{"compound": "Cu2HgSSnTe3", "space_group": "Cm, monoclinic", "method": "HSEsol", "remark": "doubtful", "theoretical Eg (direct) [eV]": 0.451}
{"compound": "B2PSb", "space_group": "R3m", "system": "+4.5% biaxial strain in the (11-20) plane, other dimensions held", "method": "HLE17", "theoretical Eg (direct) [eV]": 1.048}
{"compound": "Hg2STe2Zn", "space_group": "Cm, monoclinic", "method": "HISS+SOC", "theoretical Eg (direct) [eV]": 0.663}
{"compound": "Ca2SSe", "space_group": "R-3m, rhombohedral", "system": "+1.5% uniaxial strain along [0001]", "method": "DD-PBE0", "theoretical Eg (direct) [eV]": 4.193}
{"compound": "Na2O3Zr", "space_group": "C2/c, monoclinic", "method": "r2SCAN+D3(BJ)", "theoretical Eg (direct) [eV]": 4.409}
{"compound": "Ag4I5Li", "space_group": "R-3m, rhombohedral", "system": "on the lattice of Na4LiI5", "method": "PBEsol", "theoretical Eg (direct) [eV]": 1.140}
{"compound": "Ga4GeSb2Se", "space_group": "I-42m, tetragonal", "method": "HSE06", "theoretical Eg (direct) [eV]": 0.617, "harmonic mean of the directional hole effective masses [m0]": 0.100}
{"compound": "CdMg4S4Se", "space_group": "I-4m2", "system": "-4.5% biaxial strain in the (110) plane, other dimensions held", "method": "DD-r2SCANH", "theoretical Eg (direct) [eV]": 4.903}
{"compound": "As4Ga5P", "space_group": "I-4m2, tetragonal", "system": "-1.6% biaxial strain in the (001) plane", "method": "HSE06", "theoretical Eg (direct) [eV]": 1.638, "strain energy per atom [meV per atom]": 4.809, "⟨σ∥⟩ (tension positive) [GPa]": -2.195, "observed": "GaP0.2As0.8 (alloy, F-43m): band gap = 1.67 eV (polycrystal, 1e+17 carriers per cm³, 300 K, direct, electroreflectance)"}
{"compound": "AsO6PbV", "space_group": "P312, trigonal", "method": "BLYP", "theoretical Eg (direct) [eV]": 0.433}
{"compound": "hexagonal La2O3", "space_group": "P-3m1", "system": "+2.4% biaxial strain in the (10-10) plane, other dimensions held", "method": "DD-r2SCANH", "theoretical Eg (direct) [eV]": 6.113, "observed": "La2O3 (C-form, Ia-3): optical gap = 5.6 eV (film, onset of strong absorption, UV absorption edge)"}
{"compound": "CdS2SeZn2", "space_group": "C222, orthorhombic", "system": "+1.5% biaxial strain in the (001) plane, other dimensions held", "method": "HSE06", "theoretical Eg (direct) [eV]": 1.680, "strain energy per atom [meV per atom]": 4.362, "⟨σ∥⟩ (tension positive) [GPa]": 2.208}
{"compound": "CdHg2Zn2Se5", "space_group": "I-4m2", "system": "+2% biaxial strain in the (001) plane", "method": "CAM-B3LYP", "theoretical Eg (direct) [eV]": 3.181, "strain energy per atom [meV per atom]": 4.111, "⟨σ∥⟩ (tension positive) [GPa]": 1.206}
{"compound": "B3GaP4", "space_group": "P3m1, trigonal", "method": "HSE06", "remark": "doubtful", "theoretical Eg (direct) [eV]": 1.564}
{"compound": "B3As2Sb", "space_group": "Imm2", "method": "TM", "theoretical Eg (direct) [eV]": 1.252}
{"compound": "GaIn3N4", "space_group": "I-42m, tetragonal", "system": "+3% biaxial strain in the (001) plane", "method": "B3LYP", "theoretical Eg (direct) [eV]": 1.099}